First-principles data

| Crystal | System | Method | Remark | Result |
|---|---|---|---|---|
| amorphous HfO2 with 6.7×10¹⁴ F atoms/cm² | top Hf atom (originally bonded to 5 F and 1 O) carrying 2 Cl (the surface has 2 F fewer), 1.19 nm² cell | r2SCAN+rVV10 | a state may be metastable; one patch of a glass that a learned potential made; the surface is metastable, as it has a lower form | Bader charge on Hf 2.75 e; total Bader charge of the ligands -1.33 e; outward movement of the Hf atom 0.14 Å; shortest bond distance from the Hf atom to the surface 2.01 Å; number of bonds still linking the Hf atom to the surface 5 |
| fluorinated monoclinic HfO2(-111), with 18.3 F per nm² | top Hf atom (originally bonded to already come out onto the surface, 6.3 Å from its site, and has 6 F), in a rebuilt form of the surface, 1.31 nm² cell | r2SCAN+rVV10 | the surface has many rebuilt forms, and lower ones may exist; the surface is metastable, as it has a lower form | Bader charge on Hf 2.85 e; shortest bond distance from the Hf atom to the surface 2.19 Å |